Calculated properties

1. tetragonal tungsten trioxide in P4/nmm, tetragonal: GGA-PBE formation energy from the elements -2.16 eV per atom; vs experiment: WO3 (P21/c): formation enthalpy -200.9 kcal/mol (298 K)
2. InAlPAs in R3m: GFN1-xTB (tight binding) (remark: without LO-TO splitting) highest-frequency Γ mode without LO–TO splitting 386 1/cm
3. MnFePtNi in Cmmm, orthorhombic, at p = 1.5 GPa: LDA (remark: doubtful) density of electronic states g(E) within roughly 0.2 eV on either side of the Fermi level 1.288 states/eV per atom
4. Sn2GeSi in P3m1, trigonal: GGA-PBE mean atomic volume 28.9 Å3/atom
5. Ti2SiGe in Pmmm, +2% biaxial strain in the (001) plane: PET-OMat-S (machine-learned potential) energy difference ΔE with respect to the unstrained lattice 8.688 meV per atom, mean in-plane stress (negative in compression) 3.940 GPa
6. tungsten dioxide, two-dimensional crystal: HSE06@PBE electron affinity χ 4.46 eV
7. Cd4FeGaO7 in P63/mmc: PBE+U highest spin magnetic moment among all atomic sites 4.300 μ_B
8. rock-salt SrS in Fm-3m: HSE06@PBE calculated bandgap 3.48 eV; vs experiment: band gap 4.1 eV (298 K)